Calculated properties

PBE+D3(BJ) gives B4 magnesium selenide a formation energy of -1.23 eV/atom. Experimentally, MgSe (phase not stated) has a formation enthalpy of -65.2 kcal/mol (298 K).
LDA gives AuCu₃Ge₄ [P2/m] (+3% axial strain in the [100] direction) a density of states N(E) averaged over approximately E_F ± 0.2 eV of 0.355 states/eV per atom.
PET-OMat-S (machine-learned potential) predicts that Fe2Mn [I4/mmm] (-4.5% uniaxial strain along [110]) has a cell volume per atom of 10.9 Å3/atom.
rev-vdW-DF2 gives MoSSe [P6̄m2] (+2% axial strain in the [112̄0] direction) a mean lateral strain ε_lat of -0.399 %.
LDA predicts that Mg₃PbO₄ [I4mm] (remark: doubtful: it includes the strain energy of another functional's geometry) has a formation energy of -2.48 eV/atom.
PW91 gives a sheet of CdCl2 (+1% biaxial strain in its plane) a strain-induced change in total energy of 0.746 meV/atom and a mean in-plane stress (σ_xx + σ_yy)/2 (negative in compression) of 0.381 N/m.
GGA-PBEsol gives a free-standing 2D crystal of indium monoselenide (uniaxial strain ε_yy = -0.8%, y in-plane and ⊥ shortest lattice vector) an ionization potential of 6.03 eV.
r²SCAN gives HfVO₄ [Pc] a calculated band gap of 0.30 eV.